Calculated properties

When a neutral O interstitial in FeO8RuSr4 [Cmmm] (28-atom cell) is calculated with LDA, the density of states within about 0.4 eV of the Fermi level is 0.398 states/eV per atom, the spin polarisation near the Fermi level is -7.31 %, the net spin moment of the cell is 13.29 μB and the largest spin moment on one atom is 3.414 μB. We ran HISS on Mg substituting for In in Bi2Te3-type In2Te3 [R-3m] (1 in 14) and found that its density of states within about 0.4 eV of the Fermi level is 0.212 states/eV per atom. When In at the Ga position (site 2 of 2) in CuGa2Rh4Zn [P4/mmm] (1 in 8) is calculated with HSE, the density of states within about 0.4 eV of the Fermi level is 0.355 states/eV per atom. When InRh3 [I4/mmm] is calculated with r²SCAN, the density of states within about 0.4 eV of the Fermi level is 0.976 states/eV per atom. We ran mBEEF on Ta at the Nb position in AsNbSc [P4/nmm] (1 in 8) and found that its density of states within about 0.4 eV of the Fermi level is 0.613 states/eV per atom. When L12 AgPt3 is calculated with GGA-PBEsol, the density of states within about 0.4 eV of the Fermi level is 0.888 states/eV per atom. When a neutral missing vanadium atom (site 3 of 3) in Al2C2HfV3 [P3m1] (32-atom cell) is calculated with rev-vdW-DF2, the density of states within about 0.4 eV of the Fermi level is 0.535 states/eV per atom. We ran r²SCAN on Cu at the Ta position in A15 SnTa3 (1 in 24) and found that its density of states within about 0.4 eV of the Fermi level is 0.769 states/eV per atom. When a neutral missing Co atom (next to 2 Co, 6 Ru, 2 Ti and 2 W) in Co3Ru3TiW [P-4m2] (32-atom cell) is calculated with r²SCAN, the density of states within about 0.4 eV of the Fermi level is 1.030 states/eV per atom. We ran GGA-PBEsol on Al at the Si position in Sc7Si2Te2 [Imm2] (1 in 6) and found that its density of states within about 0.4 eV of the Fermi level is 1.027 states/eV per atom. We ran mBEEF on a neutral missing Ir atom in IrNiY2 [Fm-3m] (32-atom cell) and found that its density of states within about 0.4 eV of the Fermi level is 0.553 states/eV per atom. When NiPd2Te6 [P-31m] is calculated with LAK, the density of states within about 0.4 eV of the Fermi level is 0.457 states/eV per atom. We ran r²SCAN on Ir7La3Pt2 [C2/m] and found that its density of states within about 0.4 eV of the Fermi level is 0.744 states/eV per atom. We ran GGA-PBEsol on CaSe2Y [P4/mmm] and found that its density of states within about 0.4 eV of the Fermi level is 0.305 states/eV per atom, its shear modulus (Hill average) is 43.17 GPa, its Young's modulus (Hill average) is 107.4 GPa, its elastic constant C11 is 123.2 GPa, its elastic constant C12 is 70.69 GPa and its elastic constant C13 is 16.94 GPa. We ran r²SCAN on Hg at the Zn position in ordered SrMg0.8Zn0.2 [P4/mmm] (1 in 4) and found that its density of states within about 0.4 eV of the Fermi level is 0.812 states/eV per atom. We ran LAK on AlAsB3PSb2 [Pm] and found that its density of states within about 0.4 eV of the Fermi level is 0.031 states/eV per atom.